DFT results

[r²SCAN] Y5Si2Te2 (Cmce): ρ = 5.39 g/cm^3, decomposition energy (negative if stable) = 45 meV per atom, E_coh = 4.98 eV atom⁻¹, total DOS at the Fermi energy = 0.60 per eV per atom
[r2SCAN+rVV10] mitrofanovite Pt3Te4 (R-3m): formation energy from the elements = -0.41 eV atom⁻¹
[r²SCAN] TiAl3 (I4/mmm): minimum anti-site pair energy = 2.08 eV
[HSE06 with spin-orbit coupling where it matters, averaged at 300 K, over all directions] wurtzite cadmium telluride (P6_3mc): average effective mass of holes with the HSE06 hybrid functional = 0.61 m_0; vs expt.: CdTe (zincblende, F-43m): hole mass 0.66 m_e (77 K)
[PBEsol] Sc2SiTe (R-3m): formation energy from the elements = -0.98 eV atom⁻¹
[the study of a defect in HSE06 (with r2SCAN's lattice and size correction)] LiNbO3-type zinc metatitanate, vanadium incorporated on the titanium sublattice: HSE06 donor charge transition level below the conduction band minimum = 2.53 eV, defect acceptor ionization energy EA − EV calculated with HSE06 = 2.73 eV, HSE06-calculated depth ΔE of the deepest defect level from the closer of Ec and Ev = 2.15 eV
[r2SCAN+rVV10] Fe2VSe3 (P2_1/m): exfoliation energy per unit area without the van der Waals term = 3.9 meV Å⁻²
[the RPA on parting layers (on PBEsol's orbitals, with r2SCAN+rVV10's spacing and relaxation)] SrSb2O4 (C2/m): exfoliation energy per unit area at the RPA level = 11.7 meV Å⁻²
[r2SCAN+rVV10] BaAu2Bi2 (P2_1/m), (100) slab: workfunction = 3.89 eV
[HSE06] double perovskite Ba2ScNbO6 (Fm-3m): computed smallest valence-to-conduction band separation at the same k-point = 4.25 eV
[r2SCAN+rVV10] Sc2TiN3 (P-3m1): volume per atom = 10.6 Å3/atom
[r2SCAN+rVV10] InGaSeS (R3m): net magnetic moment μ = 0.00 μ_B/atom
[r2SCAN, with the LDA for the positron] spinel nickel germanate: bulk positron lifetime = 128 ps
[band alignment (HSE06, as a correction to r2SCAN+rVV10)] Rb2SnO2S (Cmcm), (110) slab (remark: about 0.6 eV more on a face of like energy): HSE06 conduction band offset at the most stable surface relative to Si = 3.56 eV
[r²SCAN] Mg2WN3 (C2/c): volume per atom = 11.8 Å3/atom
[HSE06] CaNb3O6 (Immm): computed smallest valence-to-conduction band separation at the same k-point = 0.53 eV, computed band gap including spin-orbit coupling = 0.50 eV, ρ = 5.70 g/cm^3, decomposition energy (negative if stable) = 23 meV per atom
[r²SCAN] Pr3Au4Si4 (Immm): mean E_vac for a set of vacancies = 1.53 eV
[r²SCAN] monoclinic NbTe2 (C2/m), (20-1) surface, slab: large: Ead of H using r²SCAN = 0.29 eV, OH adsorption energy (r2SCAN) = 0.69 eV, E_ads(H) − E_ads(OH) (r²SCAN) = -0.40 eV
[HSE06] Rb2SnO3 (Cmcm): volume per atom = 19.3 Å3/atom
[RPBE] HoGa (Cmcm), (010) slab: Ead of N using RPBE = -1.01 eV
[r²SCAN] RbNaSmNbO5 (P4/nmm) (remark: 4f levels left out): computed band gap = 3.99 eV
[r2SCAN+rVV10] Ba2Mg3F10 (C2/m): incompressibility = 81 GPa
[r²SCAN] Mg36Ir17Au (P4/mmm): formation energy from the elements = -0.35 eV atom⁻¹
[r²SCAN] ScNbNi2Sn2 (I-42d): computed band gap = 0.74 eV
[r²SCAN] brownmillerite dicalcium aluminate: r2SCAN-calculated ε_inf = 3.21
[r²SCAN] Ta2VC2 (R-3m), dilute Br solute: E_sol(Br_C) = 4.65 eV, solution energy of Br on the C site at saturation = 6.33 eV, ΔV per Br-for-C substitution = 13.5 Å^3
[HSE06] Ba2Ag2HfSe5 (C2/m): computed band gap including spin-orbit coupling = 0.92 eV
[optB86b-vdW] ZrTiSe4 (P2/m): ρ = 5.41 g/cm^3, decomposition energy (negative if stable) = 19 meV per atom, total DOS at the Fermi energy = 0.19 per eV per atom
[r2SCAN+rVV10] CsDyW2O8 (Pccm): ρ = 6.93 g/cm^3, decomposition energy (negative if stable) = 18 meV per atom
[r2SCAN+U] double perovskite Ca2FeTaO6: net magnetic moment μ = 0.00 μ_B/atom
[r2SCAN+rVV10] BaCd2Sb2 (P-3m1): elongation of the equilibrium morphology = 1.06, flatness of the Wulff construction = 1, mean specific surface energy of the Wulff polyhedron = 0.45 J/m2, E_f of a 5 nm nanoparticle = -0.554 eV atom⁻¹
[r2SCANh] Mg15CdZn16S32 (I-4m2): computed band gap including spin-orbit coupling = 3.75 eV, ρ = 3.13 g/cm^3, decomposition energy (negative if stable) = 30 meV per atom